Calculations on H1 Lu1 Se1 (No. 187) with r²SCAN yield an electron density of states mass of 0.29 m_e, an effective density of conduction states at 300 K of 3.9e+18 per cm³, a distance to the next conduction band of 2.00 eV, a hole mass of 0.22 m_e, a hole density of states mass of 0.28 m_e and an effective density of valence states at 300 K of 3.6e+18 per cm³.
With r²SCAN, we obtain for Am3 Ba4 Na1 O12 (No. 229) an electron density of states mass of 18 m_e, an effective density of conduction states at 300 K of 1.9e+21 per cm³, a distance to the next conduction band of its spin of 0.00 eV, a hole mass of 13 m_e, a hole density of states mass of 15 m_e and an effective density of valence states at 300 K of 1.5e+21 per cm³.
Calculations on Br8 Ca2 Na1 Pu1 (No. 10) with r²SCAN+rVV10 yield an electron density of states mass of 12 m_e, an effective density of conduction states at 300 K of 1.1e+21 per cm³, a distance to the next conduction band of its spin of 0.01 eV, a distance to the conduction bottom of the other spin of 1.67 eV, a hole density of states mass of 19 m_e and an effective density of valence states at 300 K of 2.1e+21 per cm³.
With r²SCAN, we obtain for Cs4 La3 O8 Y1 (No. 166) an electron density of states mass of 0.91 m_e, an effective density of conduction states at 300 K of 2.2e+19 per cm³, a distance to the next conduction band of 0.00 eV, a hole mass of 1.9 m_e, a hole density of states mass of 4.0 m_e and an effective density of valence states at 300 K of 2e+20 per cm³.
With r²SCAN+rVV10, we obtain for Fr2RbTlCl6 (Fm-3m) an electron density of states mass of 0.60 m_e, an effective density of conduction states at 300 K of 1.2e+19 per cm³, a distance to the next conduction band of 2.78 eV, a hole mass of 2.9 m_e, a hole density of states mass of 17 m_e and an effective density of valence states at 300 K of 1.7e+21 per cm³.
With r²SCAN, we obtain for Au1 Mn1 S2 Tl1 (No. 67) an electron density of states mass of 0.52 m_e, an effective density of conduction states at 300 K of 9.5e+18 per cm³, a distance to the next conduction band of its spin of 0.22 eV, a hole mass of 0.91 m_e, a hole density of states mass of 2.0 m_e and an effective density of valence states at 300 K of 7.1e+19 per cm³.
Calculations on Cl6 Ga1 K1 Pa1 (No. 163) with r²SCAN+rVV10 yield an electron density of states mass of 25 m_e, an effective density of conduction states at 300 K of 3.2e+21 per cm³, a distance to the next conduction band of its spin of 0.00 eV, a distance to the conduction bottom of the other spin of 0.34 eV, a hole density of states mass of 25 m_e and an effective density of valence states at 300 K of 3.2e+21 per cm³.
Calculations on KSr2InBr6 (R3) with r²SCAN+rVV10 yield an electron density of states mass of 0.95 m_e, an effective density of conduction states at 300 K of 2.3e+19 per cm³, a distance to the next conduction band of 0.89 eV, a hole mass of 4.8 m_e, a hole density of states mass of 5.1 m_e and an effective density of valence states at 300 K of 2.9e+20 per cm³.